Computed values

According to DFT-r2SCAN, the (100) surface of Pd4S [P-421c] has a surface energy of 1.24 J m⁻².